Computed values

GGA-PBE gives VSSe (P-6m2) a density of states within about 0.2 eV of the Fermi level of 0.549 states/eV per atom, a spin polarisation near the Fermi level of -24.38 % and a largest spin moment on one atom of 0.629 μB.
r²SCAN gives NiRuHf2 (P4/mmm) (under biaxial strain of +2% in the (001) plane, other dimensions fixed) a density of states within about 0.2 eV of the Fermi level of 0.672 states/eV per atom.